Simulation summary

In-Ga-Zn oxide (amorphous, 2:3:1 metal atomic ratio), 36 Ga atoms, pristine, quenched model 5 by r2SCAN (remark: not checked against measurements; a learned potential made the glass) -> atom-to-atom spread (1σ) of the initial-state Ga 1s shift 0.23 eV, minimum minus mean Ga 1s binding energy in the initial-state approximation -0.62 eV, maximum ΔEB(Ga 1s) (initial-state, relative to the atoms' mean) 0.49 eV
product complex of the gas-phase reaction Hf(CH3)2Cp2 + SiH(NH2)3 → HfH(CH3)2Cp + Si(NH2)3(cyclo[CHCHCHCHCH]), singlet; second reactant: a molecular model of a hydride on nitride; surface modeled: silicon nitride by ωB97X-D3(BJ) -> Hf-N Mayer bond index for the longer of the additional bonds between the reactant fragments 0.33, Hirshfeld fragment charge (first reactant) -0.22 e
cleavage of the Si–N bond of the silicon nitride cluster model Si(NH₂)₂F-NHSiH₃ by HCl in aqueous solution, associative alternative to the most favorable pathway found, 1 M etchant as a preformed complex, 3 added explicit waters by r²SCAN-D4/SMD//B3LYP-D4 (remark: this method missed its lab check; ωB97M-V's Si-N barriers are far below those from measured etch rates) -> Δ‡G at 25 °C (greatest increase from the reactants or any preceding local minimum) 75.6 kJ mol⁻¹
wurtzite gallium mononitride, defect pair of B on the Ga site and Fe on the Ga site, net spin moment: 5 μB for charge 0, 4 μB for charge -1 by DD-r²SCAN (remark: such values missed their lab check) -> spectral width of the emission at T = 0 K (h⁺ capture, initial q = -1) 0.46 eV
clean Ir(111) surface, surface Ir atom (bonded to 9 Ir, and to C of the adsorbate; 0.2 Å above the adsorbate-free surface's top heavy atom) beside the adsorbed product of the step Ni(CO)4 → Ni(CO)3* + CO*, coverage 0.98 × 10¹⁴ cm⁻² by RPBE ΔSCF on r²SCAN+rVV10 geometries (remark: its lab check passed, but had no case like this; the product may have lower forms) -> binding energy of the Ir 4f7/2 photoemission line (zero at the Fermi level, calibrated using one measured line) 60.99 eV, iridium 4f7/2 core-electron binding energy shift (ΔCEBE) from the same level in the substrate 0.18 eV
AlH2(iPr-amd) adsorbed on Cu(111), iPr-amd: N,N'-diisopropylacetamidinate by detailed balance with unit sticking on rev-vdW-DF2 (remark: this method missed its lab check on binding energies; some starts fell apart, so it may be short-lived) -> log10 of the thermal desorption rate constant k_des in s⁻¹ at 200 °C -0.6, log10 of the thermal desorption rate constant k_des in s⁻¹ at 300 °C 2.5
amorphous In-Zn oxide (In:Zn = 1:2), In atom (bonded to 6 O; 2.70 Å from the defect) at interstitial H (charge -1; as a hydroxyl; nearest metals Zn at 2.5 Å, Zn at 2.5 Å, In at 2.7 Å, In at 2.9 Å and Zn at 3.0 Å) by LAK on r²SCAN geometries (remark: such values missed their lab check, which had only other elements; a learned potential made the glass; it may ionize in a larger cell; metals trap two of the electrons, and in HSE06 such forms are almost never as stable as charge +1; includes a lasting rearrangement of the glass) -> ¹¹⁵In quadrupolar coupling constant C_Q 286 MHz
Nb at an Ta site in a-Ta₅₀Si₂₀N₃₀, average over sites by RPBE on r²SCAN geometries (remark: not checked against measurements; a learned potential made the glass; sites were chosen for an easy hop of the host's atom) -> binding energy to a neighboring Ta vacancy (positive = attractive) 0.00 eV, activation barrier for a jump into an adjacent vacant Ta site 1.50 eV, ΔQ relative to Ta self-diffusion (ΔEm − Eb, vacancy mechanism, Eb > 0 for attraction) -0.11 eV
one adsorbed Ag atom on a (110)-oriented Ta substrate compressed by 1.5% along both in-plane directions by transition-state theory on RPBE with r²SCAN+rVV10's prefactor (remark: not checked against measurements) -> single-path hopping rate in the most favourable direction at 25 °C 1.5e+08 s⁻¹, single-path hopping rate in the most favourable direction at 100 °C 8.8e+08 s⁻¹, single-path hopping rate in the most favourable direction at 250 °C 6.8e+09 s⁻¹, single-path hopping rate in the most favourable direction at 400 °C 2.1e+10 s⁻¹
bare rutile TiO2(110), reaction H2S → SH* + H* (dissociative adsorption), 1.15 nm² cell by ωB97M-V//r²SCAN+rVV10 (remark: not checked against measurements; sensitive to the slab's thickness) -> E_ads before reaction (negative = bound) -0.78 eV, energy change on going from the separated reactants to the product -1.00 eV
2H-WSe2 (P63/mmc), P on Se's site, 2H polytype, at the measured lattice, charge 0, C3v symmetry by PBEsol -> interatomic distance d_P–W from the defect P, averaged over 3 adjacent W atoms 2.411 Å
an extra Sc atom in fluorosilicate glass (SiOF) with 7% F, mean over cells' lowest sites by r²SCAN+rVV10 on r²SCAN geometries (remark: not checked against measurements; the glass is a bond-switching model) -> (+3/+2) defect level above the top of the valence band 1.47 eV, (+2/+1) defect level above the top of the valence band 2.24 eV, (+1/0) defect level above the top of the valence band 4.91 eV
amorphous InGaZnO4 of low density (5.24 g/cm³), O atom (of a hydroxyl; neighbours In at 2.20 Å (which has 6 O), In at 2.22 Å (6 O), In at 2.22 Å (6 O); H at 0.982 Å; 0.98 Å from the defect) at interstitial H (charge +1; as a hydroxyl; nearest metals Zn at 2.4 Å, Zn at 2.4 Å, In at 2.7 Å, In at 2.7 Å and In at 2.7 Å), 1 eV broadening, energy scale calibrated to ZnO's measured peak by LAK with a full core hole on r²SCAN geometries (remark: not checked against measurements; a learned potential made the glass) -> absolute height of the 1st of 2 peaks in the oxygen K-edge absorption spectrum 0.86 Mb, σ_peak (O K-edge, 2nd of 2 peaks) 1.43 Mb
SiO₂ (amorphous, surface OH: 4.1 nm⁻²), band of the Si-O stretch of O bonded to Hf and Si (the lower in wavenumber of 2 such; one mode per cell) at the reacting site after the step O-H* + O-Hf(OH)3* → (O)2Hf(OH)2* + H2O (earlier: HfCl4 binds at O-H and loses Cl as HCl, then H2O replaces the grafted group's Cl with OH, releasing HCl (three times)), A_cell = 1.5 nm² by r²SCAN+rVV10 (remark: such values missed their lab check in r2SCAN+rVV10; one small patch, and a learned potential made the glass; the product may have lower forms) -> harmonic wavenumber 987 1/cm, ω_harm (D in place of H) 988 1/cm
hydroxylated α-Al2O3(0001), with 15.3 bridging OH per nm², surface O atom (bonded to H and 2 Al, and to Ta of the adsorbate; donating 2 H bonds to O; 0.1 Å above the adsorbate-free surface's top heavy atom; one of 2 alike) beside the adsorbed product of the step O-H* + Ta(NtBu)(NEt2)3 → O-Ta(NtBu)(NEt2)2* + HNEt2, coverage 0.73 per nm² by HSE06 ΔSCF on r²SCAN+rVV10 geometries (remark: its lab check passed, but had no case like this; the product may have lower forms) -> BE(O 1s) relative to E_vac of the surface prior to adsorption (single-line experimental calibration) 535.71 eV, oxygen 1s core-electron binding energy shift (ΔCEBE) from the same level in the substrate 1.55 eV
monoclinic ZrO2 (P21/c), C on O's site next to Ga on Zr's site, charge +3, on the O site with 3 Zr at 2.05 to 2.16 Å, atom: C with 2 O at 1.28 Å and 1 Ga at 1.92 Å, part of the defect by PBEsol ΔSCF on r²SCAN geometries (remark: such values missed their lab check; less sure, as charge may have moved towards the hole) -> C 1s binding energy minus that of interstitial carbon in charge state +4 -2.91 eV
Ru1 Ti1 (Pm3̄m), La diffusion by exchange with a vacancy, starting from La_Ru + V_Ru, lowest-energy pair with La moved to the Ti site by RPBE on r²SCAN geometries (remark: the same calculation in r2SCAN missed its lab check; a structure wasn't relaxed in its final electronic state; may not be converged with the cell's size; an upper bound) -> Ea for diffusion at constant cv 2.91 eV
rutile tin(IV) oxide (P4₂/mnm), defect pair of Ga on the Sn site and H at an interstitial site, charge +1, spin 1/2, about C1 symmetry, nucleus: Sn with 6 O at 2.02 to 2.18 Å, 2.18 Å from the atom with the most spin by PBEsol on HSE06 geometries -> Voronoi atomic spin population ρ -0.005 electrons
disilicon dinitride oxide (Cmc2₁), Cr on the Si site, charge +1, spin 1/2, about C1 symmetry, nucleus: Si with 1 O at 1.61 Å and 3 N at 1.71 to 1.75 Å, 3.12 Å from the atom with the most spin by HSE06 (remark: the isotropic part lacks core polarization) -> ²⁹Si principal hyperfine coupling constant (smallest in magnitude) -19.2 MHz, ²⁹Si A-tensor principal component of second-largest magnitude -19.6 MHz, largest-magnitude principal value of the ²⁹Si hyperfine tensor -24.5 MHz
scission of the Si-N bond of Si(NH₂)₂(OH)-NHSiH₃ (a Si3N4 model cluster) by HF₂⁻ in aqueous solution, extra explicit waters: 4, etchant: 1 M, mechanism: associative by LC-ωPBE-D3(BJ)/SMD//B3LYP-D4 (remark: this method missed its lab check; in ωB97M-V/SMD it lies below a neighboring minimum, so is no barrier from that side) -> ΔG(TS3, H transfer) vs. separated reactants at 25 °C 24.9 kJ mol⁻¹, G(TS4) − G(separated reactants) for Si-N cleavage at 25 °C 15.9 kJ mol⁻¹
aqueous conversion of [Ce(C4H4O6)(OH)(H2O)4]⁺ (dodecahedral, singlet, ligand bound by 1 alcohol OH and 2 carboxyl O, protonated at alcohol O and coordinated alcohol O) to [Ce(C4H4O6)(OH)(H2O)5]⁺ (dodecahedral, singlet, ligand bound by 1 alcohol O and 1 carboxyl O, protonated at alcohol O and carboxyl O), balanced by liquid water; ligand, in any protonation state: L-tartrate by LC-ωPBE-D3(BJ)/SMD//B3LYP-D4 with no outer waters (remark: not checked against measurements) -> standard Gibbs free energy change at 25 °C 14.3 kJ mol⁻¹
the reaction SiH3Cl* → SiH3* + Cl* on Si-terminated C54-TiSi2(111) precovered with 5.9 I per nm², 1.36 nm² cell by optB88-vdW//rev-vdW-DF2 (remark: the same calculation in rev-vdW-DF2 missed its lab check on clean surfaces' barriers; the layer has a lower arrangement that the search missed; the surface itself rearranges; the path may rise further; only an estimate, as no saddle converged) -> activation energy (Ea) relative to the adsorbed reactant state 0.74 eV, TS energy vs. gas-phase reactant 0.30 eV
Ni (Fm-3m), free-standing 0.4 nm thick (111) film, 2 atomic layers, 300 K, current along [10-1] by RPBE on rescaled PBEsol geometries (remark: not checked against measurements) -> ballistic conductance per unit width at E − EF = -0.2 eV 8.80 G₀/nm, ballistic conductance per unit width at E − EF = -0.1 eV 8.50 G₀/nm, ballistic conductance per unit width at E − EF = +0.1 eV 9.31 G₀/nm, ballistic conductance per unit width at E − EF = +0.2 eV 9.55 G₀/nm
the reaction BH2N(C(CH3)(NCH(CH3)2))(CH(CH3)2)* → BHN(C(CH3)(NCH(CH3)2))(CH(CH3)2)* + H* on Co(0001) by harmonic transition-state theory on r²SCAN+rVV10//rev-vdW-DF2 (remark: the same calculation in rev-vdW-DF2 missed its lab check on barriers; a lower, chelated state may have been missed; its magnetic state may differ from rev-vdW-DF2's) -> log10 k_fwd (s⁻¹) at 200 °C 7.7, log10 k_fwd (s⁻¹) at 300 °C 8.5, log10 k_fwd (s⁻¹) at 400 °C 9.1